Q: What does r2SCAN molecular dynamics give for the O recoil in InGaZnO₄ (layered, Ga/Zn-ordered structure, axes b < a < c, bonded to 1 Ga and 3 In, 182-atom cell at 0 K, kicked along [-1 0.49 -0.37], 60° from pointing at a bonded neighbour, on a line that passes 0.8 Å from the Zn atom 3.7 Å ahead) (remark: this method missed its lab check in oxides; may be off, as a trajectory didn't conserve energy well; may depend on the k-points and the cell's size; from the kinematics of one head-on collision with a free atom)?
A: The kinematic threshold energy Eth of incident H ions for any lasting lattice damage is 88.3 eV, the kinematic threshold energy Eth of incident He ions for any lasting lattice damage is 30.8 eV, the kinematic threshold energy Eth of incident B ions for any lasting lattice damage is 20.5 eV, the kinematic threshold energy Eth of incident F ions for any lasting lattice damage is 19.8 eV, the kinematic threshold energy Eth of incident Ar ions for any lasting lattice damage is 24.1 eV and the kinematic threshold energy Eth of incident As ions for any lasting lattice damage is 34.0 eV.